DFT results

Q: What does DFT-PBEsol give for a (10-10)-oriented film of BaCa3Pd (thickness ≈ 14 Å, indices referred to the ordered cell, Sr substituted for the outermost Ba)?
A: The computed bandgap energy is 0.0 eV.